DFT results

r2SCAN+U run on PbMn₂O₆ (P3̄1m, no. 162) finished: r²SCAN+U fraction of the positive part of CTE(300 K) compensated by modes with γi < 0 = 1 %, fully quasiharmonic direction-averaged coefficient of linear thermal expansion at 300 K (r²SCAN+U) = 6.3 10⁻⁶/K, strength of the thermoelastic relaxation at 300 K from r2SCAN with a Hubbard U correction = 6.39 parts per thousand
r2SCAN+U run on PbNiF₆ (R3̄, no. 148) finished: r²SCAN+U fraction of the positive part of CTE(300 K) compensated by modes with γi < 0 = 1 %, r2SCAN+U linear expansion coefficient αL along the direction of greatest thermal expansion at 300 K = 32.1 10⁻⁶/K, r2SCAN+U minimum linear CTE over all directions at 300 K = 0.9 10⁻⁶/K, lowest axial thermal expansion coefficient α_min at 300 K calculated with r²SCAN+U = 0.9 10⁻⁶/K
r2SCAN+U run on Na₄ZnO₃ (Cc, no. 9) finished: r²SCAN+U fraction of the positive part of CTE(300 K) compensated by modes with γi < 0 = 0.00 %, fully quasiharmonic direction-averaged coefficient of linear thermal expansion at 300 K (r²SCAN+U) = 18.2 10⁻⁶/K, Young's modulus times the square of the r2SCAN+U mean linear thermal expansion coefficient at 300 K = 16.1 J/(m³ K²)
r2SCAN+U run on NiTiF₆ (R3̄, no. 148) finished: r²SCAN+U fraction of the positive part of CTE(300 K) compensated by modes with γi < 0 = 0.00 %, r2SCAN+U linear expansion coefficient αL along the direction of greatest thermal expansion at 300 K = 46.7 10⁻⁶/K, r2SCAN+U minimum linear CTE over all directions at 300 K = -4.2 10⁻⁶/K, lowest axial thermal expansion coefficient α_min at 300 K calculated with r²SCAN+U = -4.2 10⁻⁶/K